{"compound": "CuSn3O4", "space_group": "No. 38", "system": "in the unit cell of CdSn3O4", "method": "r²SCAN+rVV10", "average DOS within approximately ±0.2 eV of the Fermi level [states/eV per atom]": 0.242}
{"compound": "Al5P3As2", "space_group": "No. 160", "method": "DFT-PBEsol", "directionally averaged hole effective mass (harmonic mean) [m_e]": 0.304, "Hill shear modulus [GPa]": 43.15, "modulus of elasticity (Hill average) [GPa]": 109.9, "C11 [GPa]": 147.0, "C12 [GPa]": 52.29}
{"compound": "KBC", "space_group": "No. 187", "method": "PBEsol+D3(BJ)", "minimum optical phonon frequency ω_min at the Γ point (imaginary modes negative) [cm-1]": 174.7}
{"compound": "K2LiSb", "space_group": "F-43m", "method": "DFT-PBEsol", "crystallographic density D_x [g/cm3]": 2.916, "mean nearest-neighbour (NN) spacing [Å]": 3.370, "unit cell dimension a [Å]": 7.782, "average K-site bond length (8 nearest neighbors) [Å]": 3.370}